DFT results

We ran GGA-PBEsol on trigonal Sr3SeTe2 (P-3m1) and found that its bulk modulus is 39 GPa.
When hexagonal Ag3Si (P6_3/mmc) is calculated with r2SCAN meta-GGA, the density is 8.756 g/cm³, the mean distance to the nearest neighbour is 2.821 Å, the lattice constant a is 5.800 Å, the lattice constant c is 4.579 Å and the mean distance from the Ag site to its 12 nearest neighbours is 2.871 Å.
We ran MACE-MPA-0 (machine-learned potential) on cubic V6IrNi (Pm-3) and found that its longitudinal speed of sound in a polycrystal is 5.923 km/s, its transverse speed of sound in a polycrystal is 3.199 km/s and its elastic Debye temperature is 450.6 K.
When cubic Mg6ZnAl (Pm-3) is calculated with DFT-LDA, the energy of formation is 0.0 eV per atom.
We ran DFT-LDA on PdSe2 (P21/c) (+1% biaxial strain in the (001) plane) and found that its energy relative to the unstrained cell is 4.836 meV/atom and its mean in-plane stress, positive in tension is 0.098 GPa.
We ran HSEsol on CdSnS2 (P4/mmm) and found that its lowest optical phonon at the zone centre (negative if imaginary) is 41.34 cm⁻¹.
When cubic YLaInSn (F-43m) (on the lattice of CaLaInSn) is calculated with HSE06 hybrid DFT, the calculated band gap is 0.0 eV.
We ran r2SCAN meta-GGA on orthorhombic ZrTa2Ru6In3 (Cmmm) and found that its density of states within about 0.4 eV of the Fermi level is 0.197 states/eV per atom, its highest zone-centre vibration of the computed cell is 238.1 cm⁻¹ and its energy of mixing from TaRu2In and ZrRu2In in the P4/mmm structure is -23.99 meV/atom.
We ran HSE06 hybrid DFT on tetragonal HfZnIn2 (P4/mmm) and found that its lowest optical phonon at the zone centre (negative if imaginary) is 106.2 cm⁻¹.
We ran HSE06 hybrid DFT on Ca5OSe4 (I-4m2) (on the lattice of Cd5OSe4) and found that its lowest optical phonon at the zone centre (negative if imaginary) is -38.38 cm⁻¹.
When CsCu3S2 (P-3m1) is calculated with r2SCAN meta-GGA, the calculated smallest direct gap is 1.962 eV.
We ran GGA-PBEsol on orthorhombic Ti2PtPd3 (Pmm2) and found that its lowest optical phonon at the zone centre (negative if imaginary) is 68.40 cm⁻¹, its electron-phonon coupling constant λ is 0.415 and its electrons' mean free path at 300 K is 5.277 nm.